First-principles data

Q: What does r²SCAN give for a tantalum atom occupying a tungsten lattice site (TaW) in 2H-tungsten diselenide (2H polytype, at the measured lattice, charge -1, atom: Se with 2 W at 2.53 Å and 1 Ta at 2.56 Å, 2.6 Å from the defect)?
A: The Bader charge of Se (ground state) is -0.63 e and the change in the Bader charge of Se (from the perfect crystal) is -0.09 e.